Crystal & System & Method & Remark & Energy difference from the polar Pca2_1 phase, E − E(Pca2_1) [meV per formula unit] \\
\hline
monoclinic (P21/c) ZrO2 with La on 12.5% of the cation sites and compensating vacancies on 3.12% of the O sites, with the dopants filling adjacent cation planes in turn, normal to the polar phase's a axis & stress-free, Zr28La4O62 cell & PBEsol & not checked against measurements; a more distorted form of the stress-free polar phase is lower & -29.1 \\